DFT results

r2SCAN on r2SCAN+rVV10 geometries gives a Zr atom (bonded to 4 Cl, and to 2 O of the surface) of intact adsorbed ZrCl4 on bare amorphous Al2O3 (coverage 0.90 per nm²) (remark: one small patch, and a learned potential made the glass; at best metastable, as a reacted form is lower) a ground-state partial charge on Zr from Bader analysis of 2.46 e, a Bader atomic charge q(Zr) in the core-hole final state, hole charge counted of 2.39 e and a screening electrons gained by the adsorbate with the core hole (Bader count, which overstates charge transfer) of 0.35.